We ran PBE on the (0001) surface of β-Si3N4 (space group P63/m) (4.4 Å film) and found that its electron affinity χ is 4.59 eV. When Si3N4 (amorphous) is measured, the electron affinity is 2 eV.